Calculated properties

Formula	Symmetry	Theory	m$_e$* [m0]
tetragonal SeTe$_5$Zn$_6$	P-4m2	LDA	0.09